Simulation summary

* pristine GaN(10-10), etch step CHF3(g) → CF2 (near the surface, with no covalent bond to it) + F (on 1 Ga) + H (on 1 N) (CHF3 breaking its C-F bond), A_cell = 0.99 nm²: transition-state theory on RPBE//r²SCAN+rVV10 (remark: not checked against measurements) log10 of the reaction rate per free site in s⁻¹ from the gas phase at 1 Torr and 25 °C -7.2, log10 of the reaction rate per free site in s⁻¹ from the gas phase at 1 Torr and 250 °C -3.1, log10 of the reaction rate per free site in s⁻¹ from the gas phase at 1 Torr and 600 °C -0.7
* (2×1) Si(100) with F on every dimer atom, one each, etch step F2(g) → F (on a further Si) + F (on its neighbour Ge and a further Si), with the surface's Ge-Si parted (the first reaction of F2 near the Si-Ge dimer bond of (*Ge)2(*GeF)SiF; Ge in place of three of the site's Si neighbours), 1.18 nm² slab cell: transition-state theory on HSE06-D3(BJ)//r²SCAN+rVV10 (remark: r2SCAN+rVV10 missed its lab check on barriers; another bond may react more easily) log10 of the reaction rate per free site (s⁻¹) from the gas at 1 Torr and 25 °C 0.6, log10 of the reaction rate per free site (s⁻¹) from the gas at 1 Torr and 250 °C 1.8, log10 of the reaction rate per free site (s⁻¹) from the gas at 1 Torr and 600 °C 2.6
* Si0.5Ge0.5(100) with coadsorbed OH (on every dimer Si) and H (on every dimer Ge) in an alternating-side pattern along the row, etch step (*Ge)(*GeH)(*Si)Si(OH) + HCl(g) → (*Ge)(*GeH)(*Si)SiCl + H2O(g) (HCl replacing OH), central Si, starting bonds to O/Si/Ge/Ge = 1.66/2.36/2.40/2.47 Å, dissociation of the 1.66 Å bond, 1.22 nm² per cell: transition-state theory on HSE06-D3(BJ)//r²SCAN+rVV10 with a CCSD(T) cluster correction (remark: r2SCAN+rVV10 missed its lab check on barriers; one random arrangement of the alloy) log10 of the reaction rate per free site in s⁻¹ from the gas phase at 1 Torr and 25 °C -9.0, log10 of the reaction rate per free site in s⁻¹ from the gas phase at 1 Torr and 250 °C -4.3, log10 of the reaction rate per free site in s⁻¹ from the gas phase at 1 Torr and 600 °C -1.7, log₁₀[k(25 °C)/s⁻¹] for reaction from the adsorbed complex -5.2, log₁₀[k(250 °C)/s⁻¹] for reaction from the adsorbed complex 2.2, log₁₀[k(600 °C)/s⁻¹] for reaction from the adsorbed complex 6.1
* (101) surface of α-cristobalite SiO2 with a single-silanol density of 4.9 nm⁻², etch step (*NH)2(*O)SiF + H2O(g) → (*NH)2SiF(OH) + *OH (H2O breaking the Si-O back bond; NH in place of two of the site's O neighbours), A_cell = 1.63 nm²: transition-state theory on RPBE//r²SCAN+rVV10 (remark: r2SCAN+rVV10 missed its lab check on barriers) log10 of the reaction rate per free site in s⁻¹ from the gas phase at 1 Torr and 25 °C -27.0, log10 of the reaction rate per free site in s⁻¹ from the gas phase at 1 Torr and 250 °C -14.7, log10 of the reaction rate per free site in s⁻¹ from the gas phase at 1 Torr and 600 °C -8.0, log₁₀[k(25 °C)/s⁻¹] for reaction from the adsorbed complex -21.4, log₁₀[k(250 °C)/s⁻¹] for reaction from the adsorbed complex -7.1, log₁₀[k(600 °C)/s⁻¹] for reaction from the adsorbed complex 0.5